Calculated properties

When Li2BiNbO6 in P4/m, no. 83 is calculated with DFT-PBEsol, the enthalpy of formation is -1.8 eV per atom.
When HgZn2SeTe2 in P3m1, no. 156 is calculated with Stillinger-Weber (force field), the shear modulus (VRH average) is 20.20 GPa, the VRH-averaged elastic modulus E is 54.05 GPa, the elastic constant C11 is 78.42 GPa, the elastic constant C12 is 40.75 GPa, the elastic constant C13 is 41.69 GPa and the elastic constant C33 is 97.40 GPa.
When K2Na2V2O7 in P63/mmc, no. 194 is calculated with PBE+U, the atomic volume is 21 A^3/atom.
When 1T-HfSe2 ((0001)-plane biaxial strain: -1.5%) is calculated with r²SCAN+rVV10, the atomic volume is 25 A^3/atom.